{"formula": "N on O's site with added F near the interface of amorphous HfO2 on amorphous In2O3", "case": "0.6 Å into the amorphous In2O3 from interface 1", "xc": "HISS", "remark": "one site in one model; includes a wider rearrangement of the stack; the defect moves or rebonds away from this site; an unsure charge correction; its depth differs with its charge; not checked against measurements", "dissociation energy for release of a free F atom, defect charge q = +4 in both initial and final states [eV]": 4.71, "dissociation energy for release of a free F atom, defect charge q = +3 in both initial and final states [eV]": 4.65}
{"formula": "θ-Al₂O₃", "case": "C interstitial, in the lowest form on its migration path", "xc": "r²SCAN", "remark": "not checked against measurements", "lowest principal elastic dipole moment at charge -2 and EF = Ev (positive sign: defect expands the lattice) [eV]": 14.5, "middle of the three eigenvalues of the elastic dipole P, charge state q = -2, Fermi level pinned at the VBM, P > 0 for expansion [eV]": 17.6, "highest principal component of the elastic dipole tensor, P_max (charge state -2, Fermi level at the valence band maximum, positive for expansion of the host) [eV]": 27.0}
{"formula": "monolayer H-terminated Si(111) (one H per top Si atom) after adsorbing 2.6 HCl molecules per nm²", "case": "reaction HCl(g) → HCl(surface, split or whole), 1.15 nm² cell", "xc": "rev-vdW-DF2//r2SCAN+rVV10", "remark": "r2SCAN+rVV10 missed its lab check on metals; a rebuilt layer, which a real surface needn't reach", "integral reaction energy at this coverage, averaged from zero coverage [eV]": -0.61}
{"formula": "4H-SiC", "case": "S atom occupying a C lattice site, 4H polytype, charge +1, spin 1/2, on the hexagonal site of C, about Cs symmetry, nucleus: Si with 4 C at 1.88 to 1.90 Å, 2.72 Å from the atom with the most spin", "xc": "HSE", "remark": "the isotropic part lacks core polarization", "²⁹Si principal hyperfine coupling constant (smallest in magnitude) [MHz]": 0.15, "²⁹Si hyperfine parameter A2 (principal values ordered by magnitude) [MHz]": 6.52, "largest-magnitude principal value of the ²⁹Si hyperfine tensor [MHz]": 6.56}
{"formula": "GaS monolayer supported on a polar α-In₂Se₃-like Ga₂Te₃ monolayer", "case": "2×2 on √3×√3 cells, rotated by 30°, the polar layer strained to fit, the polar layer's dipole away from GaS, which lies on its sixfold side", "xc": "HSE06-D3(BJ) on r2SCAN+rVV10 geometries", "remark": "not checked against measurements", "electrostatic potential jump across the slab, top minus bottom vacuum [V]": -0.830}
{"formula": "amorphous In-Ga-Zn-O (In:Ga:Zn = 3:2:1)", "case": "O atom (bonded to 3 In; 3.50 Å from the defect) at interstitial H (charge -1; as H on metal; nearest metals In at 1.8 Å, In at 1.9 Å, In at 2.7 Å, In at 3.0 Å and Zn at 3.2 Å)", "xc": "HSE06 on r2SCAN geometries", "remark": "such values missed their lab check; a learned potential made the glass; usually not the lowest form at this charge", "C_Q(¹⁷O) [MHz]": 2.82}
{"formula": "IrAl3", "sg": "P63/mmc", "case": "Na3As-type structure, in shear on (0001) along [-12-10], other stresses relaxed", "xc": "r²SCAN", "remark": "this method missed its lab check; in r2SCAN an instability sets in before the peak", "ideal shear strength τ_max (first peak of true stress vs. strain) [GPa]": 11.0, "ratio of ideal shear strength to shear modulus": 0.185}
{"formula": "clean anatase TiO₂(101) surface", "case": "O atom (bonded to C; one of 4 alike) of intact adsorbed W(CO)6, coverage 0.86 per nm²", "xc": "PBEsol ΔSCF on r2SCAN+rVV10 geometries", "remark": "its lab check passed, but had no case like this", "O 1s BE (vs. E_vac of the adsorbate-free surface, one-point calibration to experiment) [eV]": 539.37, "XPS chemical shift of O 1s from the substrate component [eV]": 3.70}
{"formula": "[1-210] symmetric tilt grain boundary with (30-31) boundary plane in hcp Hf", "xc": "r²SCAN", "remark": "not checked against measurements", "separation energy [J m-2]": 3.41}
{"formula": "beta-Si₃N₄ (0001) (clean surface)", "case": "C atom (in CH3; bonded to 3 H, and to Si of the surface) of reacted SiHMe3 (split into C2H7Si (on N and Si) and CH3 (on Si)), coverage 0.67 per nm²", "xc": "PBEsol ΔSCF on r2SCAN+rVV10 geometries", "remark": "not checked against measurements; the surface is metastable, as it has a lower form; other products may be lower", "core-level C 1s binding-energy shift (relative to C bonded to 3 H and Si in gaseous SiHMe3) [eV]": -0.66}
{"formula": "TiB₂", "sg": "#191", "case": "vacancy-assisted Fe migration, on Ti's site, paired with a vacancy of Ti, rich limits set by the pure elements or spontaneous vacancies, ignoring other compounds", "xc": "PBEsol on r2SCAN geometries", "remark": "the same calculation in r2SCAN missed its lab check; may not be converged with the cell's size; diffusion in real samples may be far faster", "Q with thermal equilibrium vacancies (Ti-rich limit) [eV]": 10.82, "Q with thermal equilibrium vacancies (B-rich limit) [eV]": 7.44}
{"formula": "substitutional F at the O site in amorphous InGaZnO₄ quenched at 3 K/ps", "case": "at an O site originally bonded to Zn at 2.02 Å, In at 2.07 Å, Zn at 2.10 Å, In at 2.12 Å, Fermi level at the conduction band minimum, against ½F2 and ½O2", "xc": "HSE06 (relaxed in HSE06)", "remark": "a learned potential made the glass; not checked against measurements; one site in one model; includes a lasting rearrangement of the glass", "formation energy of the defect in the +1 charge state [eV]": -1.09}
{"formula": "a-Ga-Zn-O (cation ratio Ga:Zn = 5:1)", "case": "Ga atom (bonded to 5 O; 3.54 Å from the defect) at an O vacancy holding one H (charge +1; as H on metal; the missing O was bonded to 3 Ga; nearest metals Ga at 1.6 Å, Ga at 2.0 Å, Ga at 3.0 Å, Ga at 3.1 Å and Zn at 3.3 Å)", "xc": "LAK on r2SCAN geometries", "remark": "such values missed their lab check; a learned potential made the glass; includes a lasting rearrangement of the glass", "gallium-71 quadrupolar coupling C_Q [MHz]": 26.1}
{"formula": "wurtzite BeO with Mg on 41.7% of the cation sites", "case": "stress-free, one quasi-random Be28Mg20O48 cell, uniform polarization reversal through the layered hexagonal structure", "xc": "r2SCAN+rVV10", "½ΔP on switching, c-axis component [μC/cm2]": 93.7, "mean anion–cation relative displacement [angstrom]": 1.020, "anion effective charge Z_eff averaged over its displacement [e]": -2.00}
{"formula": "Ru(cymene)(tmm) adsorbed on Ru(0001) precovered with 1.9 tmm per nm²", "case": "1.59 nm² cell, cymene: p-cymene, tmm: trimethylenemethane", "xc": "RPBE//rev-vdW-DF2", "remark": "the same calculation in rev-vdW-DF2 missed its lab check on clean surfaces; it binds differently on the clean surface", "change in adsorption energy relative to the clean surface (positive = weaker binding) [eV]": -0.39}
{"formula": "GaN", "sg": "P63mc", "case": "recoiling N atom, wurtzite structure, bonded to 4 Ga, 192-atom cell at 0 K, kicked about 3° off [000-1], 3° from pointing at a bonded neighbour, on a line that passes 0.1 Å from the Ga atom 1.9 Å ahead", "xc": "r2SCAN molecular dynamics", "remark": "not checked against measurements; the pseudopotentials are a few % off in the closest collision", "minimum recoil energy to leave any persistent lattice defect [eV]": 70.8, "TDE for Frenkel pair production (PKA or any other atom) [eV]": 70.8}
{"formula": "polar Pca2₁ phase of Hf₀.₅Zr₀.₅O₂ with 6.25 cat.% Mg and compensating vacancies on 3.12% of O sites", "case": "(111) film at 0% biaxial strain, one quasi-random Hf15Zr15Mg2O62 cell, uniform polarization reversal with oxygen crossing the cation planes, through Pbcm", "xc": "r2SCAN+rVV10", "transition-state volume per cation [Å^3]": 33.09, "calculated energy gap (at the transition state) [eV]": 3.82}
{"formula": "bare rutile SnO₂(110)", "case": "ordered monolayer of the thiol C12H10S (R-SH → RS* + H*, R = biphenyl-4-yl, H* on a surface anion), 3.11 molecules per nm², 2 per cell", "xc": "r2SCAN+rVV10 on rev-vdW-DF2 geometries", "remark": "this kind of calculation missed its lab check; sensitive to the slab's thickness; such changes were mostly too negative", "ΔΦ (vacuum level shift, no band bending) [eV]": -1.21}
{"formula": "the reaction Rh(CH2CHCHCH2)(Cp)* → Rh(CH2CHCHCH2)* + (Cp)* on Rh(111) precovered with 1.9 (Cp) per nm²", "case": "1.57 nm² cell", "xc": "r2SCAN+rVV10//rev-vdW-DF2", "remark": "the same calculation in rev-vdW-DF2 missed its lab check on clean surfaces' barriers; an adsorbate's ring lies on the surface, and has nearly left its metal; an adsorbed state may be short-lived; no saddle, as the path falls straight to the products; the slab's lower magnetic state isn't used; the top lies below the separated reactants or products", "maximum energy along the proposed reaction path, relative to the adsorbed reactant [eV]": -0.10}
{"formula": "the gas-phase ion-pair formation e⁻ + Cr(CO)5(NCMe) → Cr(CO)5⁻ + MeCN⁺ + e⁻", "case": "NCMe: acetonitrile", "xc": "B2GP-PLYP-D3(BJ)//ωB97X-D3(BJ)", "remark": "not checked against measurements; the double hybrid and the other functionals disagree; spin-contaminated", "thermochemical threshold Eth(0 K) [eV]": 11.83}
{"formula": "reaction H₂* → 2 H* on Si-terminated TaSi₂(10-12) precovered with 9.2 Cl per nm²", "case": "1.53 nm² cell", "xc": "optB88-vdW//rev-vdW-DF2", "remark": "the same calculation in rev-vdW-DF2 missed its lab check on clean surfaces' barriers; the layer has a lower arrangement that the search missed; the surface itself rearranges; counts from the reactant's rearranged layer; the top may be too high, as its layer is in a higher form than the reactant's; may include a further rebuilding of the surface; the layer is metastable; getting through the layer probably has a higher barrier; the clean surface's value is doubtful; it binds differently on the clean surface", "difference in gas-referenced transition-state energy between the covered and clean surfaces (covered − clean) [eV]": -0.04}
{"formula": "out-diffusion of N toward the Si/Ti-terminated C54 TiSi₂(131) surface", "case": "axes a < b < c, 1.4 N atoms/nm², from its most stable site up to 2.15 Å deep to that on the surface", "xc": "BEEF-vdW on rescaled rev-vdW-DF2 geometries", "remark": "not checked against measurements", "effective barrier for the overall process, ZPE not included [eV]": 0.00}
{"formula": "gas-phase oxidative addition Ir(EtCp)(CO) + CH3OH → IrH(CH3O)(EtCp)(CO)", "xc": "r2SCAN-D4//ωB97X-D3(BJ)", "remark": "the same calculation in ωB97M-V missed its lab check on transition metals' reaction enthalpies; strong spin-orbit coupling is left out", "ΔHr(T = 298 K) [kJ/mol]": -153.3}
{"formula": "O-enriched TiN(001)/monoclinic HfO₂(010)/TiN(001) heterostructure (O excess of 7.5 nm⁻²)", "case": "Ti atom (bonded to 5 N at 2.08 to 2.17 Å and 1 O at 2.09 Å; bonded to the added O; 4.4 Å into the electrode from the electrode's other outer plane) at interstitial O (2.4 Å into the electrode from the electrode's outer plane) in a stack", "xc": "r2SCAN ΔSCF", "remark": "atoms' shifts narrowly missed their lab check; one small model of the interface; includes a wider rearrangement of the stack", "Ti 2p core-level shift (CLS) referenced to the same atom in the defect-free cell [eV]": 0.12}